First-principles data

Within r2SCAN, neutral interstitial Na in trigonal F6 Na1 Sr1 V1 (space group P312) (supercell size: 27 atoms) is found to have a cell spin magnetic moment of 7 μB and a highest spin magnetic moment among all atomic sites of 1.905 μB. Within PBEsol, a neutral Ru-on-Cr antisite defect in rhombohedral Cr1 Fe1 Ge1 Ru1 (space group R3m) (supercell size: 32 atoms) (remark: doubtful: the moment doesn't fit the electron count, so bands are partly filled on this k-mesh) is found to have a cell spin magnetic moment of 1.4 μB and a highest spin magnetic moment among all atomic sites of 2.017 μB. A neutral O vacancy (site 2 of 7) in Na2Ti6O13 (space group C2/m) (42-atom cell) was studied in r2SCAN, where its cell spin magnetic moment equals 2 μB and its highest spin magnetic moment among all atomic sites equals 0.370 μB. A substitutional Sc impurity at the Sn site in ilmenite ZnSnO3 (x_Sc = 25%) was studied in PBEsol, where its cell spin magnetic moment equals 1 μB and its highest spin magnetic moment among all atomic sites equals 0.097 μB. Within r2SCAN+D3(BJ), Ga substituting for Hg (site 1 of 2) in Hg3ZrSe2Cl6 (space group P21/c) (8.33% Ga) is found to have a cell spin magnetic moment of 1 μB and a highest spin magnetic moment among all atomic sites of 0.254 μB. A substitutional Re impurity at the Cd site in sphalerite-type CdTe (1-in-16 replacement) was studied in HSE06 (remark: doubtful), where its cell spin magnetic moment equals 1 μB and its highest spin magnetic moment among all atomic sites equals 0.022 μB. Within r2SCAN+rVV10, Cu substituting for Mn in Cs2MnSnTe4 (space group P-1) (1 in 4) is found to have a cell spin magnetic moment of 16 μB and a highest spin magnetic moment among all atomic sites of 4.505 μB. A neutral Na-site vacancy (site 2 of 2) in rhombohedral Ag1 I5 Na4 (space group R-3m) (supercell size: 30 atoms) was studied in r2SCAN, where its cell spin magnetic moment equals 0.991 μB and its highest spin magnetic moment among all atomic sites equals 0.125 μB. A substitutional Mn impurity at the Cr site in tetragonal Cr1 N1 (space group I4/mmm) (1-in-16 replacement) was studied in vdW-DF-cx (remark: doubtful: the moment doesn't fit the electron count, so bands are partly filled on this k-mesh), where its cell spin magnetic moment equals 0.648 μB and its highest spin magnetic moment among all atomic sites equals 2.838 μB. Within PBEsol, a neutral La-on-Au antisite defect in orthorhombic Au1 Ba1 La1 Te3 (space group Cmcm) (supercell size: 36 atoms) (remark: doubtful: the moment doesn't fit the electron count, so bands are partly filled on this k-mesh) is found to have a cell spin magnetic moment of 1.211 μB and a highest spin magnetic moment among all atomic sites of 0.240 μB. A neutral O-site vacancy in tetragonal Am1 Cl1 O1 (space group P4/nmm) (supercell size: 24 atoms) was studied in HSE12, where its cell spin magnetic moment equals 50 μB and its highest spin magnetic moment among all atomic sites equals 5.476 μB. A substitutional Sb impurity at the Te site in triclinic Al1 Ga1 Se3 Te1 Zn1 (space group P1) (1-in-5 replacement) was studied in r2SCAN+D3(BJ)-ATM, where its cell spin magnetic moment equals 1 μB and its highest spin magnetic moment among all atomic sites equals 0.341 μB. Within HSE06, a neutral P-site vacancy (site 2 of 2) in rhombohedral As1 B4 P2 Sb1 (space group R3m) (supercell size: 72 atoms) (remark: doubtful) is found to have a cell spin magnetic moment of 0.500 μB and a highest spin magnetic moment among all atomic sites of 0.138 μB. Within PBEsol, a substitutional Co impurity at the Fe site in a sheet of F6 Fe1 Y1 (x_Co = 16.7%) is found to have a cell spin magnetic moment of 29 μB and a highest spin magnetic moment among all atomic sites of 4.050 μB. A substitutional Co impurity at the Fe site in orthorhombic Fe1 O4 P1 (space group C222_1) (1-in-4 replacement) was studied in PBEsol (remark: not the ground state), where its cell spin magnetic moment equals 19 μB and its highest spin magnetic moment among all atomic sites equals 3.756 μB. Within PBEsol+D3(BJ), a neutral Mg-site vacancy (site 2 of 2) in rhombohedral Al1 Bi1 Mg2 O6 (space group R3) (supercell size: 40 atoms) is found to have a cell spin magnetic moment of 2 μB and a highest spin magnetic moment among all atomic sites of 0.294 μB. Within PBEsol, a substitutional Cl impurity at the O site (next to 3 Co and 1 Cu) in monoclinic Co1 Cr1 Cu2 O4 (space group C2/m) (1-in-16 replacement) (remark: doubtful) is found to have a cell spin magnetic moment of 0.984 μB. Within PBEsol, a substitutional Na impurity at the Rb site in tetragonal F5 K1 O1 Rb2 V1 (space group I4mm) (1-in-6 replacement) is found to have a cell spin magnetic moment of 3.001 μB and a highest spin magnetic moment among all atomic sites of 0.996 μB. monoclinic As1 Ba4 Mg2 O5 (space group C2) (dopants on nearby sites) was studied in LDA (remark: doubtful: the moment doesn't fit the electron count, so bands are partly filled on this k-mesh), where its cell spin magnetic moment equals 0.500 μB and its highest spin magnetic moment among all atomic sites equals 0.109 μB. Within mTASK, a neutral C vacancy in CsBC4N4 (space group C2/c) (40-atom cell) is found to have a cell spin magnetic moment of 2.009 μB and a highest spin magnetic moment among all atomic sites of 1.329 μB. A neutral Rb vacancy (6-fold site) in Rb4MnBr6 (space group R-3c) (44-atom cell) was studied in r2SCAN, where its cell spin magnetic moment equals 19 μB and its highest spin magnetic moment among all atomic sites equals 4.590 μB. Within WC, a substitutional Cl impurity at the O site in rhombohedral Ba2 Bi1 O6 Sc1 (space group R-3) (1-in-18 replacement) is found to have a cell spin magnetic moment of 0.917 μB and a highest spin magnetic moment among all atomic sites of 0.149 μB. Within r2SCAN+D3(BJ)-ATM, a substitutional vanadium impurity at the Ti site (site 1 of 2) in orthorhombic Ba4 O10 Ti3 (space group Fmm2) (1-in-6 replacement) is found to have a cell spin magnetic moment of 1 μB and a highest spin magnetic moment among all atomic sites of 0.822 μB. Within r2SCAN, a neutral interstitial O atom in trigonal F6 Ga1 Ni1 Tl1 (space group P312) (supercell size: 27 atoms) is found to have a cell spin magnetic moment of 6 μB and a highest spin magnetic moment among all atomic sites of 1.755 μB. A neutral Be vacancy in BeCd3S2Te2 (space group R3m) (32-atom cell) was studied in r2SCAN (remark: doubtful: the moment doesn't fit the electron count, so bands are partly filled on this k-mesh), where its cell spin magnetic moment equals 1.556 μB and its highest spin magnetic moment among all atomic sites equals 0.257 μB. Within TPSS, a neutral Rh-site vacancy in layered LiRhO2 (supercell size: 28 atoms) is found to have a cell spin magnetic moment of 3 μB and a highest spin magnetic moment among all atomic sites of 0.296 μB. Ru substituting for Nb in fergusonite YNbO4 (space group C2/c) (1 in 4) was studied in r2SCAN, where its cell spin magnetic moment equals 0.998 μB and its highest spin magnetic moment among all atomic sites equals 0.662 μB. A substitutional Zn impurity at the Ga site in orthorhombic Ba1 Ga4 O8 Sr1 (space group Imm2) (1-in-8 replacement) was studied in optB88-vdW, where its cell spin magnetic moment equals 1 μB and its highest spin magnetic moment among all atomic sites equals 0.337 μB. Within SOGGA11, a neutral interstitial Cu atom in trigonal Ba1 Fe1 O8 S2 (space group P-3) (supercell size: 36 atoms) is found to have a cell spin magnetic moment of 11 μB and a highest spin magnetic moment among all atomic sites of 3.412 μB. A neutral Ta-site vacancy in rhombohedral Bi2 Na1 O6 Ta1 (space group R3) (supercell size: 40 atoms) was studied in PBEsol (remark: doubtful), where its cell spin magnetic moment equals 0.378 μB and its highest spin magnetic moment among all atomic sites equals 0.020 μB. Within r2SCAN+D3(BJ), Sb substituting for Mg in MgZn5SeTe5 (space group P3m1) (1 in 4) is found to have a cell spin magnetic moment of 1 μB and a highest spin magnetic moment among all atomic sites of 0.391 μB. A substitutional Cd impurity at the Ga site (6-fold site) in orthorhombic Ga2 Ge1 O5 (space group Pnnm) (1-in-8 replacement) was studied in PBEsol+D3(BJ) (remark: doubtful), where its cell spin magnetic moment equals 0.499 μB and its highest spin magnetic moment among all atomic sites equals 0.105 μB.